Calculated properties

Formula; Space group; System; experiment; Theory; Remark; Result
ordered Cd0.6Hg0.4S; Imm2; (001) biaxial strain, ε = +1.5%; -; r2SCAN; -; computed smallest valence-to-conduction band gap at the same k-point 0.675 eV
SnIBr2; C2/m; -; -; CAM-B3LYP; -; computed smallest valence-to-conduction band gap at the same k-point 5.613 eV
Sn3MgS4; R-3m; -; -; LAK; doubtful: the gap is so narrow that the bands may be crossed or inverted; computed smallest valence-to-conduction band gap at the same k-point 0.459 eV
ZrO2; -; free-standing 2D crystal; -; HSE06; -; computed smallest valence-to-conduction band gap at the same k-point 6.437 eV
YHCl2; P63/mmc; uniaxial strain ε = -0.5% along [1-100]; -; rVV10; -; computed smallest valence-to-conduction band gap at the same k-point 4.031 eV
orthorhombic perovskite TiBaO3; -; [010], [100] shear strain component = +3%; unstrained TiBaO3 (tetragonal, P4mm): smallest direct gap 3.13 eV (single crystal, 298 K, from k^2 extrapolation, optical absorption edge); DD-RSH-CAM; -; computed smallest valence-to-conduction band gap at the same k-point 5.471 eV
PtSn2HfS8; P3m1; (0001) biaxial strain, ε = +3.6%; -; evGW0@PBEsol; -; "computed smallest valence-to-conduction band gap at the same k-point 2.044 eV; optical transition energy (median) 5.173 eV"
Al3InP3N; Pmm2; -; -; PBEsol0; -; computed smallest valence-to-conduction band gap at the same k-point 2.322 eV